Simulation summary

crystal & theory & remark & result \\
\hline
interface of In$_{0.8125}$Al$_{0.125}$Ga$_{0.0625}$As with InAs on a (001) InAs substrate & HSE06 with spin–orbit coupling & - & electron barrier from In$_{0.8125}$Al$_{0.125}$Ga$_{0.0625}$As into InAs -0.158 eV; hole barrier from In$_{0.8125}$Al$_{0.125}$Ga$_{0.0625}$As into InAs -0.014 eV; computed energy gap of In$_{0.8125}$Al$_{0.125}$Ga$_{0.0625}$As 0.472 eV; computed energy gap of InAs 0.300 eV \\
interface of AlAs$_{0.4375}$Sb$_{0.5625}$ with In$_{0.8125}$Al$_{0.1875}$P on a (001) InP substrate & HSE06 with spin–orbit coupling & - & electron barrier from AlAs$_{0.4375}$Sb$_{0.5625}$ into In$_{0.8125}$Al$_{0.1875}$P -0.371 eV; hole barrier from AlAs$_{0.4375}$Sb$_{0.5625}$ into In$_{0.8125}$Al$_{0.1875}$P 0.567 eV; computed energy gap of AlAs$_{0.4375}$Sb$_{0.5625}$ 1.480 eV; computed energy gap of In$_{0.8125}$Al$_{0.1875}$P 1.676 eV \\
In0.5Al0.25Ga0.25Sb/AlSb on GaSb(001) & HSE06 with spin–orbit coupling & - & electron barrier from In$_{0.5}$Al$_{0.25}$Ga$_{0.25}$Sb into AlSb 0.326 eV; hole barrier from In$_{0.5}$Al$_{0.25}$Ga$_{0.25}$Sb into AlSb 0.461 eV; computed energy gap of In$_{0.5}$Al$_{0.25}$Ga$_{0.25}$Sb 0.669 eV; computed energy gap of AlSb 1.456 eV \\
CdS0.0625Se0.625Te0.3125/In0.125Ga0.875As0.125Sb0.875 on GaSb(110) & HSE06 with spin–orbit coupling & this method failed a lab check: barrier for electrons & electron barrier from CdS$_{0.0625}$Se$_{0.625}$Te$_{0.3125}$ into In$_{0.125}$Ga$_{0.875}$As$_{0.125}$Sb$_{0.875}$ 0.270 eV \\
Ge/Si0.25Ge0.75 on Si0.25Ge0.75(110) & HSE06 with spin–orbit coupling & - & electron barrier from Ge into Si$_{0.25}$Ge$_{0.75}$ 0.039 eV; hole barrier from Ge into Si$_{0.25}$Ge$_{0.75}$ 0.258 eV; computed energy gap of Ge 0.646 eV; computed energy gap of Si$_{0.25}$Ge$_{0.75}$ 0.943 eV \\
interface of Zn$_{0.6875}$Cd$_{0.3125}$S with Ge on a (110) GaAs substrate & HSE06 with spin–orbit coupling & this method failed a lab check: barrier for electrons & electron barrier from Zn$_{0.6875}$Cd$_{0.3125}$S into Ge 0.146 eV \\
interface of AlAs$_{0.5}$Sb$_{0.5}$ with InAs on a (001) AlAs$_{0.5}$Sb$_{0.5}$ substrate & HSE06 with spin–orbit coupling & - & electron barrier from AlAs$_{0.5}$Sb$_{0.5}$ into InAs -1.070 eV; hole barrier from AlAs$_{0.5}$Sb$_{0.5}$ into InAs -0.170 eV; computed energy gap of AlAs$_{0.5}$Sb$_{0.5}$ 1.565 eV; computed energy gap of InAs 0.325 eV \\
In0.3125Al0.0625Ga0.625P/Al0.625Ga0.375As on GaAs(001) & HSE06 with spin–orbit coupling & - & electron barrier from In$_{0.3125}$Al$_{0.0625}$Ga$_{0.625}$P into Al$_{0.625}$Ga$_{0.375}$As 0.053 eV; hole barrier from In$_{0.3125}$Al$_{0.0625}$Ga$_{0.625}$P into Al$_{0.625}$Ga$_{0.375}$As -0.119 eV; computed energy gap of In$_{0.3125}$Al$_{0.0625}$Ga$_{0.625}$P 2.021 eV; computed energy gap of Al$_{0.625}$Ga$_{0.375}$As 1.955 eV \\
interface of AlAs$_{0.375}$Sb$_{0.625}$ with InAs$_{0.5625}$Sb$_{0.4375}$ on a (001) GaSb substrate & HSE06 with spin–orbit coupling & a layer has next to no gap & electron barrier from AlAs$_{0.375}$Sb$_{0.625}$ into InAs$_{0.5625}$Sb$_{0.4375}$ -0.910 eV; hole barrier from AlAs$_{0.375}$Sb$_{0.625}$ into InAs$_{0.5625}$Sb$_{0.4375}$ -0.378 eV; computed energy gap of AlAs$_{0.375}$Sb$_{0.625}$ 1.326 eV; computed energy gap of InAs$_{0.5625}$Sb$_{0.4375}$ 0.039 eV \\
interface of β-Al$_{0.25}$In$_{0.25}$Ga$_{1.5}$O$_3$ with β-Al$_{1.5}$In$_{0.25}$Ga$_{0.25}$O$_3$ on a (010) β-Ga$_2$O$_3$ substrate & a dielectric-dependent hybrid with spin–orbit coupling & - & electron barrier from β-Al$_{0.25}$In$_{0.25}$Ga$_{1.5}$O$_3$ into β-Al$_{1.5}$In$_{0.25}$Ga$_{0.25}$O$_3$ 0.958 eV; computed energy gap of β-Al$_{0.25}$In$_{0.25}$Ga$_{1.5}$O$_3$ 5.016 eV; computed energy gap of β-Al$_{1.5}$In$_{0.25}$Ga$_{0.25}$O$_3$ 6.176 eV \\
interface of Zn$_{0.25}$Cd$_{0.375}$Mg$_{0.375}$S with MgS on a (001) GaAs substrate & HSE06 with spin–orbit coupling & - & electron barrier from Zn$_{0.25}$Cd$_{0.375}$Mg$_{0.375}$S into MgS 0.774 eV; hole barrier from Zn$_{0.25}$Cd$_{0.375}$Mg$_{0.375}$S into MgS 0.660 eV; computed energy gap of Zn$_{0.25}$Cd$_{0.375}$Mg$_{0.375}$S 3.100 eV; computed energy gap of MgS 4.534 eV \\
interface of Hg$_{0.3125}$Cd$_{0.6875}$S with Zn$_{0.75}$Cd$_{0.25}$Se$_{0.6875}$Te$_{0.3125}$ on a (110) InP substrate & HSE06 with spin–orbit coupling & - & electron barrier from Hg$_{0.3125}$Cd$_{0.6875}$S into Zn$_{0.75}$Cd$_{0.25}$Se$_{0.6875}$Te$_{0.3125}$ 0.811 eV; hole barrier from Hg$_{0.3125}$Cd$_{0.6875}$S into Zn$_{0.75}$Cd$_{0.25}$Se$_{0.6875}$Te$_{0.3125}$ -0.678 eV; computed energy gap of Hg$_{0.3125}$Cd$_{0.6875}$S 1.473 eV; computed energy gap of Zn$_{0.75}$Cd$_{0.25}$Se$_{0.6875}$Te$_{0.3125}$ 1.607 eV \\
Si0.3125Ge0.6875/Si0.0625Ge0.9375 on Ge(001) & HSE06 with spin–orbit coupling & - & electron barrier from Si$_{0.3125}$Ge$_{0.6875}$ into Si$_{0.0625}$Ge$_{0.9375}$ 0.155 eV; hole barrier from Si$_{0.3125}$Ge$_{0.6875}$ into Si$_{0.0625}$Ge$_{0.9375}$ -0.147 eV; computed energy gap of Si$_{0.3125}$Ge$_{0.6875}$ 0.753 eV; computed energy gap of Si$_{0.0625}$Ge$_{0.9375}$ 0.760 eV \\
In0.25Al0.1875Ga0.5625P/Al0.5Ga0.5As on GaAs(001) & HSE06 with spin–orbit coupling & - & electron barrier from In$_{0.25}$Al$_{0.1875}$Ga$_{0.5625}$P into Al$_{0.5}$Ga$_{0.5}$As 0.182 eV; hole barrier from In$_{0.25}$Al$_{0.1875}$Ga$_{0.5625}$P into Al$_{0.5}$Ga$_{0.5}$As -0.214 eV; computed energy gap of In$_{0.25}$Al$_{0.1875}$Ga$_{0.5625}$P 1.988 eV; computed energy gap of Al$_{0.5}$Ga$_{0.5}$As 1.956 eV \\
interface of AlSb with Al$_{0.8125}$Ga$_{0.1875}$Sb on a (110) AlSb substrate & HSE06 with spin–orbit coupling & - & electron barrier from AlSb into Al$_{0.8125}$Ga$_{0.1875}$Sb -0.011 eV; hole barrier from AlSb into Al$_{0.8125}$Ga$_{0.1875}$Sb -0.096 eV; computed energy gap of AlSb 1.543 eV; computed energy gap of Al$_{0.8125}$Ga$_{0.1875}$Sb 1.437 eV \\
interface of In$_{0.25}$Al$_{0.75}$As$_{0.5625}$P$_{0.4375}$ with GaAs on a (001) GaAs substrate & HSE06 with spin–orbit coupling & - & electron barrier from In$_{0.25}$Al$_{0.75}$As$_{0.5625}$P$_{0.4375}$ into GaAs -0.140 eV; hole barrier from In$_{0.25}$Al$_{0.75}$As$_{0.5625}$P$_{0.4375}$ into GaAs -0.559 eV; computed energy gap of In$_{0.25}$Al$_{0.75}$As$_{0.5625}$P$_{0.4375}$ 2.003 eV; computed energy gap of GaAs 1.304 eV \\